DFT results

r2SCAN+rVV10 gives K2GeSe4 (space group P2_1/c) an elastic constant (C11) of 32.2 GPa, an elastic constant (C12) of 11.8 GPa, an elastic constant (C13) of 13.6 GPa, an elastic constant (C22) of 25.2 GPa, an elastic constant (C23) of 15.7 GPa and an elastic constant (C33) of 27.4 GPa.
r²SCAN gives Na2BaCuV2O8 (space group C2/c) an elastic constant (C44) of 29.2 GPa, an elastic constant (C55) of 34.8 GPa, an elastic constant (C66) of 35.5 GPa, an elastic constant (C15) of -1.1 GPa, an elastic constant (C25) of 9.9 GPa and an elastic constant (C35) of 8.9 GPa.
r2SCAN+rVV10 gives ScTe (space group P4/nmm) an elastic constant (C11) of 118 GPa, an elastic constant (C12) of 48.4 GPa, an elastic constant (C13) of 42.9 GPa, an elastic constant (C33) of 62.7 GPa, an elastic constant (C44) of 30.4 GPa and an elastic constant (C66) of 76.3 GPa.
r²SCAN predicts that Sc3AsPO (space group P2_1/m) has an elastic constant (C11) of 138 GPa, an elastic constant (C12) of 62.5 GPa, an elastic constant (C13) of 47.2 GPa, an elastic constant (C22) of 187 GPa, an elastic constant (C23) of 33.6 GPa and an elastic constant (C33) of 159 GPa.